| crystal | space group | case | method | remark | result | expt. |
|---|---|---|---|---|---|---|
| Co5 Pd1 | R32, rhombohedral | - | DFT-PBEsol | - | lattice constant a 4.365 Å; lattice constant c 12.16 Å | - |
| O8 Sc1 Ta2 Y1 | P2, monoclinic | P_O (next to 1 Ta), 1-in-16 replacement | DFT-PBE | - | lattice constant a 5.138 Å; lattice constant b 5.814 Å; lattice constant c 5.219 Å; mean distance from the doped site to its nearest neighbour 2.455 Å; change in volume per atom 3.390 % | - |
| hexagonal WSi2 | P6422 | - | DFT-PBE | - | lattice constant a 4.614 Å; lattice constant c 6.646 Å; density 9.757 g/cm³; mean distance to the nearest neighbour 2.579 Å; shortest distance between two atoms 2.573 Å | a = 4.614, c = 6.414 Å (CrSi2 type, hexagonal, 300 K), density 10.12 g/cm³ (CrSi2 type (C40), X-ray density) |
| Ir1 O4 Rh1 | Cmmm, orthorhombic | - | DFT-PBE | - | lattice constant a 6.387 Å; lattice constant b 6.447 Å; lattice constant c 3.151 Å | - |
| Nb1 S2 Te2 W1 | P3m1, trigonal | Ta_Nb, doped with 11.1% tantalum | PBE+D3(BJ) | doubtful: the cells may differ in a second way, such as a distortion that only some of them made, so their differences needn't come from the stated change | lattice constant a 3.393 Å; lattice constant c 12.92 Å; mean distance from the doped site to its 3 nearest neighbours 2.409 Å; change in volume per atom 0.142 % | - |
| Al2 N7 Sc5 | C2/m, monoclinic | C_N (site 3 of 4), doped with 14.3% carbon | DFT-r2SCAN | - | lattice constant a 10.35 Å; lattice constant b 3.107 Å; lattice constant c 9.445 Å; mean distance from the doped site to its 6 nearest neighbours 2.234 Å; change in volume per atom 1.675 % | - |
| LuScSi2O7 | C2 | N substituting for O (site 3 of 4), 1 in 21 | DFT-PBEsol | - | lattice constant a 6.635 Å; lattice constant b 8.648 Å; lattice constant c 4.714 Å; mean distance from the doped site to its 2 nearest neighbours 1.702 Å; change in volume per atom 0.539 % | - |
| sulvanite copper niobium sulfide | P-43m, cubic | Co_Cu, 1-in-12 replacement | DFT-PBEsol | - | lattice constant a 5.413 Å; mean distance from the doped site to its 4 nearest neighbours 2.249 Å; change in volume per atom -0.645 % | - |
| As2 Ga3 Sb1 | P3m1, trigonal | Ge_Sb (site 1 of 2), doped with 12.5% germanium | DFT-PBEsol | - | lattice constant a 4.090 Å; lattice constant c 20.18 Å; mean distance from the doped site to its 4 nearest neighbours 2.423 Å; change in volume per atom -1.040 % | - |
| Ge3 Ni4 Si1 | Pm, monoclinic | Al_Ge (site 3 of 3), doped with 8.33% aluminum | DFT-PBE | - | lattice constant a 5.366 Å; lattice constant b 3.418 Å; lattice constant c 5.811 Å; mean distance from the doped site to its 6 nearest neighbours 2.447 Å; change in volume per atom -0.251 % | - |
| Li1 P5 | Pna21, orthorhombic | Ge_P (site 5 of 5), 1-in-20 replacement | DFT-PBE | - | lattice constant a 10.60 Å; lattice constant b 6.736 Å; lattice constant c 6.611 Å; mean distance from the doped site to its 2 nearest neighbours 2.428 Å; change in volume per atom 1.095 % | - |
| Ge2 Mo1 Si2 W1 | Cm, monoclinic | - | DFT-PBE | - | lattice constant a 8.722 Å; lattice constant b 3.281 Å; lattice constant c 6.562 Å; density 9.184 g/cm³; mean distance to the nearest neighbour 2.642 Å; β of the conventional cell 112.1 ° | - |
| As1 Se7 Sn2 Ti2 | P3m1, trigonal | distant pair | PBE+D3(BJ) | - | lattice constant a 7.345 Å; lattice constant c 11.72 Å; shortest distance between the two As atoms 5.569 Å | - |
| delta′-NbN | P63/mmc | - | DFT-r2SCAN | - | lattice constant a 2.969 Å; lattice constant c 5.582 Å; density 8.332 g/cm³; mean distance to the nearest neighbour 2.210 Å; shortest distance between two atoms 2.210 Å | a = 2.967, c = 5.538 Å (B8_1); NbN (fcc, Fm-3m): density 8.41 g/cm³ (from lattice parameter) |
| Mg1 O3 Zn2 | P3m1, trigonal | - | DFT-r2SCAN | - | lattice constant a 3.225 Å; lattice constant c 7.865 Å; density 4.761 g/cm³; mean distance to the nearest neighbour 1.968 Å; mean distance from Zn to its 4 nearest neighbours 1.976 Å | - |
| Al6 Cu1 Rh1 | P4/mmm, tetragonal | Fe_Al (next to 9 Al and 4 Rh), 1-in-24 replacement | DFT-PBEsol | - | lattice constant a 2.785 Å; lattice constant c 15.23 Å; mean distance from the doped site to its 13 nearest neighbours 2.788 Å; change in volume per atom -1.306 % | - |